Crystal & Space group & Theory & Result & experimental value \\
\hline
Sr4Pt6O19 & I23 & PBEsol & ρ_calc 7.77 g/cm^3; total DOS at the Fermi energy 0.44 per eV per atom & - \\
rhombohedral Ca2 In1 Mg3 & R-3m, #166 & r2SCAN & ρ_calc 2.73 g/cm^3; energy above the lowest-energy combination of other phases 18 meV atom⁻¹; cohesive energy Ec 2.22 eV per atom; total DOS at the Fermi energy 0.59 per eV per atom & - \\
SiC & R-3 & r2SCAN & ρ_calc 2.33 g/cm^3; energy above the lowest-energy combination of other phases 423 meV atom⁻¹; cohesive energy Ec 6.02 eV per atom & SiC (hexagonal, P63mc): density = 3.17 g/cm³ (single crystal, specific gravity); SiC (phase not stated): cohesive energy = 1230 kJ/mol \\
rhombohedral Ba3 Ge2 La2 Se4 & R-3m, #166 & PBEsol & ρ_calc 5.79 g/cm^3; energy above the lowest-energy combination of other phases 20 meV atom⁻¹; total DOS at the Fermi energy 0.31 per eV per atom & - \\